Formula; Symmetry; System; Method; Result
CdHgSTe; R3m, no. 160; -; LDA; E_form -0.36 eV/atom
HgSe2Te2Zn3; Pmm2, no. 25; (001) plane strained biaxially by -1%; r2SCAN; "a 4.192 angstrom; lattice parameter b 4.211 angstrom; lattice constant c 12.22 angstrom; mass density 6.235 g/cm3; mean nearest-neighbour distance 2.546 angstrom; minimum distance from Hg to its nearest neighbors 2.678 angstrom"